At the rev-vdW-DF2 level, SiHCl3 adsorbed on Si-terminated Mo3Si(110) precovered with 3.7 PF3 per nm² (1.35 nm² cell) shows a longest Cl-Si bond length in the adsorbate of 2.05 Å and an intramolecular Si–H bond length of the adsorbed species of 1.49 Å.
According to PBEsol ΔSCF on r2SCAN+rVV10 geometries, a C atom (bonded to H and 2 C; one of 3 alike) of intact adsorbed pyridine on a-InGaZnO4 with OH coverage of 6.9 nm⁻² (adsorbed at an areal density of 0.86/nm²) (remark: not checked against measurements; one small patch, and a learned potential made the glass; the surface is metastable, as it has a lower form; a bond of the surface opens) has a shift in C 1s binding energy relative to C with H and 2 C neighbours in gas-phase pyridine, averaged over 3 such atoms of -0.68 eV.
According to TASK, an As vacancy close to the interface between Al2O3 and the As-terminated GaAs(001) surface (IF 1, upper As-terminated (001) GaAs face against Al2O3, depth 0.7 Å in GaAs, NN: 2 Al, 2 Ga) (remark: one site in one model; includes a wider rearrangement of the stack; the defect moves or rebonds away from this site; the same calculation in HSE06 missed its lab check) has an effective Hubbard correlation energy U of the defect at charge 0 of 0.66 eV.
According to r2SCAN on HSE06 geometries, Be on Si's site next to Sc on Si's site in 4H-SiC (P63mc) (4H polytype, charge 0, spin 1/2, on the quasi-cubic site of Si and the quasi-cubic site of Si, about C1 symmetry, nucleus: C with 4 Si at 1.88 to 1.89 Å, 2.88 Å from the atom with the most spin) has a net spin within the atom's Voronoi cell of 0.036 electrons.
According to ωB97X-D3(BJ), gaseous CoCp(PF3)⁻ (doublet, anion of: (cyclopentadienyl)(trifluorophosphine)cobalt) has a Co partial atomic charge (Hirshfeld) of -0.12 e, a sum of Hirshfeld atomic charges over the C5H5 ligand of -0.44 e, a PF3 Hirshfeld charge of -0.44 e, a spin population (Hirshfeld) of the cobalt atom of 1.18, a Hirshfeld spin on Cp of 0.03 and a Hirshfeld Nα − Nβ on the trifluorophosphine ligand of -0.21.
According to r2SCAN with half a core hole, an O atom (neighbours Zn at 1.96 Å (which has 5 O), Zn at 2.06 Å (4 O), In at 2.17 Å (5 O), In at 2.31 Å (5 O)) in amorphous oxide with a metal composition of In:Ga:Zn = 2:1:3 (no defects, quench #7, broadening = 1 eV, energy calibrated to expt. ZnO peak) (remark: such values missed their lab check; a learned potential made the glass) has a rising-edge energy at 0.25 Mb in the O K-edge absorption spectrum of 531.55 eV, an intensity-weighted mean energy of the O K-edge absorption (528–548 eV) of 538.33 eV and an energy position E_max of the only O K-edge XAS maximum of 535.4 eV.
At the rev-vdW-DF2 level, an adlayer of Me-amd on Al/Cu-terminated η2-CuAl(001) (axes b < c < a) (1.48 nm² cell, Me-amd: N,N'-dimethylacetamidinate) (remark: the surface itself rearranges; at best metastable in rev-vdW-DF2; a forced packing, past saturation; may be far too high, as forms that rebuild the surface were set aside) shows a work function at an adsorbate density of 4.7 nm⁻² of 2.74 eV and an average QTAIM (Bader) charge per adsorbate at 4.7 nm⁻² of -0.87 e.
At the DD-PBE0 on HSE06 geometries level, a Ta dopant on an Al site in wurtzite aluminum nitride (#186) (charge 0, spin 1, about C3v symmetry, nucleus: Al with 4 N at 1.89 to 1.97 Å, 4.62 Å from the atom with the most spin) (remark: the isotropic part lacks core polarization) shows a ²⁷Al isotropic hyperfine coupling constant of -1.64 MHz and a ²⁷Al dipolar hyperfine coupling b (A∥ = a_iso + 2b) of -0.05 MHz.
According to PBEsol on HSE06 geometries, F on O's site next to a vacancy of O in rutile GeO2 (P42/mnm) (charge 0, spin 1/2, about C2v symmetry, nucleus: O with 3 Ge at 1.87 to 1.98 Å, 1.98 Å from the atom with the most spin, mean of 2 alike) has a ¹⁷O A_iso of -18.8 MHz, a ¹⁷O anisotropic hfi parameter (A∥ − a)/2 of -1.79 MHz, an eQV_zz/h at the ¹⁷O nucleus of 7.97 MHz and a net spin within the atom's Voronoi cell of 0.012 electrons.
At the RPBE on rescaled PBEsol geometries level, a free-standing 1.34 nm diameter [0001] nanowire of Co (P63/mmc) (54 atoms per repeat) (remark: a lower magnetic state may have been missed) shows a maximum atomic magnetic moment of 1.84 μB, a lowest signed atom-resolved magnetic moment (positive along the largest moment) of 1.61 μB and a summed site magnetic moments Σm_i per 54-atom cell of 93.36 μB.
At the rev-vdW-DF2 level, an ordered monolayer of the carboxylic acid C13H23F3O2 (R-COOH → RCOO* + H*, R = 12,12,12-trifluorododecyl, H* on a surface anion) on bare wurtzite ZnO(10-10) (molecular coverage 2.39 nm⁻², 2 per periodic cell) (remark: this kind of calculation missed its lab check) shows an adlayer thickness from the outermost atom of the uncoated surface to that of the adsorbates, disregarding hydrogen of 10.3 Å.
According to LDA on r2SCAN+rVV10 geometries, a short-circuited TaN(111)/Hf0.5Zr0.5O2(001)/TaN(111) capacitor with a polar Pca2_1 film and Ta-terminated electrodes (8 cation planes thick, ordered alloy, rock-salt TaN strained to fit the film, abrupt single-domain model, polarization counted from cubic fluorite, with 1/2 O added and 1/2 H added for each outermost cation at its top interface) (remark: not checked against measurements; an electrode reconstructed; a band edge may be pinned at the Fermi level) has a change in mean electron barrier of both interfaces on polarization reversal (Pup − P_down) of 0.08 eV.
According to LAK on r2SCAN geometries, an O atom (bonded to 4 In; 3.84 Å from the defect) at an O vacancy (charge 0; the missing O was bonded to 3 In and 1 Zn; nearest metals In at 1.8 Å, In at 2.1 Å, Zn at 2.4 Å, In at 2.4 Å and Ga at 2.9 Å) in amorphous oxide with a metal composition of In:Ga:Zn = 3:1:1 (remark: such values missed their lab check; a learned potential made the glass; the sign means little, as η is near 1) has a ¹⁷O quadrupole coupling constant (C_Q) of -1.63 MHz.
At the r2SCAN on HSE06 geometries level, a pair made of H at an interstitial site and a Li dopant on a Ga site in wurtzite gallium(III) nitride (#186) (charge 0, spin 1/2, about Cs symmetry, nucleus: Ga with 4 N at 1.92 to 1.94 Å, 1.94 Å from the atom with the most spin, mean of 2 alike) shows a ⁶⁹Ga quadrupole coupling constant of 11.4 MHz and a net spin within the atom's Voronoi cell of -0.007 electrons.
At the ωB97M-V//ωB97X-D3(BJ) level, gaseous CrO(NEtMe)2 (name: bis(ethylmethylamido)oxochromium) (remark: not checked against measurements) shows an AEA of 1.51 eV.
According to r2SCAN, a pair made of an Y dopant on a Hf site and a N dopant on an O site in monoclinic hafnia (minimum-energy configuration at every charge state) (remark: not checked against measurements) has a charge-state +3 relaxation volume, Fermi level pinned to the valence band edge of 14.2 Å³ and a relaxation volume of the defect with charge +3, electron chemical potential at the CBM of 16.8 Å³.